Calculated properties

Within r²SCAN, fully quasi-harmonic, boron trioxide (space group Cc) is found to have a mean linear thermal expansion at 300 K in the full quasi-harmonic approximation by r2SCAN of 47.5 10⁻⁶/K. Measurements on B2O3 (amorphous) find a linear thermal expansion coefficient of 14.4 10⁻⁶/K.
Within r²SCAN+rVV10, Mn2Ni2Be (space group P4/mmm) is found to have a largest atomic moment of 3.55 μB, a magnetisation of 0.00 T, a size of the spin polarisation at Fermi level of 0.0 % and a lead of parallel spins over the best other order of -235 meV per magnetic atom.
cesium iodate (space group Pmn2_1) was studied in r2SCAN, where its formation energy equals -1.02 eV/atom. When CsIO3 (phase not stated) is measured, the formation enthalpy is -526.3 kJ/mol (298 K).
Within r2SCAN, (H3O)Cs2(HSO4)(SO4)·H2O (space group P1) is found to have a net magnetic moment of 0.00 μB/atom.
Within r2SCAN, Rb2PbCr2O8 (space group R-3m) is found to have a net magnetic moment of 0.00 μB/atom.
Within r2SCAN, Rb4MnSe3 (space group Cc) is found to have a net magnetic moment of 0.00 μB/atom.
alpha-Sr2VO4 was studied in HSE06, where its formation energy equals -2.90 eV/atom.
Within r2SCAN, Na3MoO3N (space group Pmn2_1) is found to have a formation energy of -1.72 eV/atom.
NaFe(SeO3)2 (space group P21/c) was studied in a test of r²SCAN's magnetic order (no splitting calculated), where its mean altermagnetic splitting in HSE06 equals 0.000 eV.
Within r2SCAN, Ti5W3B4N4 (space group Pmm2) is found to have a formation energy of -1.24 eV/atom.
monoclinic arsenic tritelluride was studied in r2SCAN, where its formation energy equals 0.00 eV/atom. When it is measured, the formation enthalpy is -9 kcal/mol (298 K).
Within r2SCAN, YAu2Ge2 (space group I4/mmm) is found to have a volume of 19.8 Å³/atom.